{"compound": "amorphous Ga2O3", "system": "O atom (bonded to 3 Ga; 3.27 Å from the defect) at an O vacancy holding one H (charge -1; as H on metal; the missing O was bonded to 3 Ga; nearest metals Ga at 1.5 Å, Ga at 1.7 Å, Ga at 2.0 Å, Ga at 3.1 Å and Ga at 3.3 Å)", "method": "DFT (r2SCAN)", "remark": "not checked against measurements; a learned potential made the glass; metals trap two of the electrons; without the cell's charged background, about 0.2 eV higher per unit of positive charge; with the core hole its sign may differ", "O 1s XPS binding energy shift (initial-state approximation) referenced to the mean of all O sites in the defect-free film [eV]": 0.10, "initial-state chemical shift of the O 1s XPS binding energy from the same atom's defect-free value [eV]": -0.36}